Task: estimate the rev-vdW-DF2 result for Hf(CH3O)(MeCp)2(CH3)(NH3) adsorbed on Hf/N-terminated HfN(100).
Answer: shortest Hf-N distance (adsorbate Hf, surface N) 2.21 Å, d$_{min}$(Hf_ads-Hf_surf) 3.06 Å, shortest C-Hf distance (adsorbate C, surface Hf) 2.35 Å, shortest H-Hf distance (adsorbate H, surface Hf) 2.28 Å, shortest O-Hf distance (adsorbate O, surface Hf) 2.19 Å and longest intra-adsorbate Hf-C bond length 2.65 Å